- rhombohedral C1 Ge1 Hf1 W1 in R3m, oxygen replacing carbon, site fraction 1/7: DFT-LDA (remark: doubtful: it includes the strain energy of another functional's geometry) ΔE_sub -1.62 eV
- InAs (indium monoarsenide), (110)-cut slab, thickness ≈ 11 Å: HSE06@PBE calculated band gap 1.04 eV
- rock-salt MgS in Fm-3m, (001) surface, 7.8 Å film: HSE06@PBE CBM depth below vacuum 2.45 eV
- CaCr2S4 in Fd-3m: GGA-PBE net magnetic moment μ 0.86 Bohr magnetons per atom
- orthorhombic C1 K1 O2 (010) surface in Pbam, 11.1 Å thick film: GGA-PBE surface energy γ 1.38 J/m2
- rhombohedral As1 Ga1 In1 Sb1 in R3m, neutral antimony monovacancy, 28-atom simulation cell: GGA-PBE (remark: doubtful: the moment doesn't fit the electron count, so bands are partly filled on this k-mesh) net μ_spin per cell 0.536 μ_B, maximum site-projected spin moment 0.027 μ_B
- zinc-blende GaAs in F-43m, (110) surface, 8.1 Å film: r²SCAN+D3(BJ)+SOC calculated smallest valence-to-conduction band gap at the same k-point 1.462 eV; vs experimental value: bulk GaAs (F-43m): band gap = 1.43 eV (bulk)
- rhombohedral GaAlO3 (gallium aluminum oxide) in R32: r²SCAN formation energy -2.72 eV atom⁻¹
- norsethite BaMgC2O6 (11-20) surface in R-3m, 5.0 Å thick film: GGA-PBEsol surface energy γ 0.79 J/m2
- trigonal Pd1 Se1 Te1 (11-20) surface in P3m1, 9.8 Å thick film: rev-vdW-DF2 work function Φ 4.84 eV
- cubic As1 Li4 P3 Zn4 in P-43m: PBE+D3(BJ) electron effective mass 0.29 m_e
- Ru (elemental ruthenium), (10-10)-cut slab, thickness ≈ 12 Å, Co substituted for the outermost Ru: GGA-PBE work function Φ 4.86 eV
- monoclinic Ge1 S1 Se5 Sn2 in Cm: PBEsol+D3(BJ) hole effective mass (harmonic mean over directions) 0.933 m_e
- tetragonal KMgScN2 (potassium magnesium scandium nitride) in P-4m2, indium replacing magnesium, site fraction 1/8: GGA-PBEsol ΔE_sub 2.37 eV
- rhombohedral As2 Be1 Ge1 in R3m: DFT-LDA formation energy -0.08 eV atom⁻¹
- InSbSe3, neutral Se-on-Sb antisite in a sheet, 20-atom cell, from the pure elements: GGA-PBEsol defect formation enthalpy ΔHf 1.21 eV
- 4H-copper (0001) surface, 18.7 Å thick film: PBEsol+D3(BJ) (remark: doubtful: the k-mesh, or the interpolation on it, may be too coarse) work function Φ 4.98 eV; vs experimental value: Cu (Fm-3m): work function = 4.5 eV (approximate value)
- WC-type tantalum(IV) carbide in P-6m2: r²SCAN N(E) within ~0.4 eV of EF 0.718 states/eV per atom
- orthorhombic Ca12 Ge3 O4 Si1 in Pmm2: rSCAN (remark: doubtful: it includes the strain energy of another functional's geometry) energy of mixing ΔE_mix (reference states: Ca3SiO and Ca3GeO, both in space group Imma) -0.055 meV/atom
- A15 niobium stannide, neutral interstitial nitrogen atom, 32-atom simulation cell: GGA-PBE (remark: doubtful) N(E) within ~0.4 eV of EF 0.905 states/eV per atom
- tetragonal RuPd2NiGe2 (ruthenium palladium nickel germanide) in P-4m2: GGA-PBEsol a-axis length 3.634 Å, lattice parameter c 6.412 Å
- monoclinic Cs4SnPb3I12 (cesium tin lead iodide) in Pm: GGA-PBE calculated band gap 2.21 eV
- beta-trisilicon tetranitride (0001) surface in P63/m, 5.9 Å thick film: revPBE IP 5.81 eV
- B2 TiFe, silver replacing iron, site fraction 1/16: GGA-PBEsol ΔE_sub 2.28 eV
- ZrO2 in P42/nmc, (100) surface, 7.2 Å film: GGA-PBE (remark: doubtful: it includes the strain energy of another functional's geometry) surface energy γ 0.89 J/m2; vs experimental value: ZrO2 (tetragonal, P42/nmc): mean surface energy = 0.9 J/m² (nanostructure, surface enthalpy, nanocrystalline samples, area from XRD crystallite size, oxide melt solution calorimetry)
- CoNiSi2 in Pmm2: GGA-PBE N(E) within ~0.2 eV of EF 0.370 states/eV per atom, Fermi-surface average of vF 3.928 10⁵ m/s, spin polarization around the Fermi energy -30.12 %, maximum site-projected spin moment 0.351 μ_B
- CrI3 (chromic iodide), nanosheet: r²SCAN IP 5.99 eV
- Ga1 In5 Se5 Te1, nanosheet: PBE+rVV10L (remark: doubtful: it includes the strain energy of another functional's geometry) ΔE_mix vs. isostructural 2D In5GaSe6 and 2D In5GaTe6 6.353 meV/atom
- tetragonal Cu2 Ge1 Te4 Zn1 in I-4, neutral germanium-on-zinc antisite, biaxial ε∥ = +0.8% on (001), 40 atoms/cell: GGA-PBEsol mean outward relaxation of the nearest neighbours around the defect 0.148 Å, maximum host-atom displacement Δr_max 0.150 Å
- orthorhombic Ba2PtAuAs2 (barium platinum gold arsenide) in Amm2: GGA-PBEsol volume 25.9 Å³/atom
- PbSb2Te4 in R-3m, sheet, 2 layers: rev-vdW-DF2 CBM depth below vacuum 4.58 eV
- trigonal intermetallic Cu3ZnPd2 in P-3m1: PET-MAD-S 1.6 (machine-learned potential) formation energy -0.18 eV atom⁻¹